Simulation summary

G₀W₀@r2SCAN (with r2SCAN's spin-orbit coupling added) run on SbICl₆ (No. 12) finished: calculated least direct gap by G0W0 with spin-orbit coupling = 2.85 eV, calculated excess of the least direct gap over the band gap by G0W0 with spin-orbit coupling = 0.05 eV
r²SCAN run on Nb₂Ti₄N₇ (No. 115) finished: magnetic moment = 0.00 μB per atom
r²SCAN run on WCuSi2 (P21/m) finished: volume = 14.3 Å³ per atom
r2SCAN+U run on V₂ZnCuO₆ (No. 5) (remark: the magnetic order is undecided) finished: largest atomic moment = 1.48 μB, magnetisation = 0.10 T, lead of parallel spins over the best other order = 0.0 meV per magnetic atom
the learned potential PET-OMATPES, at its own relaxed structure and not DFT's run on Hf2VNi3 (P63/mmc) finished: volume in a learned potential, at its own relaxed structure = 14.07 Å³ per atom, formation energy in a learned potential, at its own relaxed structures = -0.364 eV per atom, energy above rivals in a learned potential, at its own relaxed structures = 71 meV per atom
r2SCAN+rVV10 run on MgSb₄Te₄ (No. 164) (remark: without spin-orbit coupling) finished: calculated band gap = 0.00 eV
r²SCAN run on Ni₃La₄Ca₂N₆ (No. 107) finished: magnetic moment = 0.00 μB per atom
r²SCAN run on CrMoTi₂ (No. 51) finished: volume = 15.5 Å³ per atom
r2SCAN+U run on VNi₃O₅ (No. 194) finished: volume = 9.7 Å³ per atom
r²SCAN run on Tc₂BiKO₆ (No. 146) finished: density = 7.13 g/cm³, energy above competing phases = 17 meV/atom, cohesive energy = 4.88 eV/atom
r²SCAN run on CaCl₂ (calcium chloride) (No. 136), (101) surface plane finished: surface energy = 0.35 J/m²
r²SCAN run on TiCaO (No. 164) finished: volume = 15.6 Å³ per atom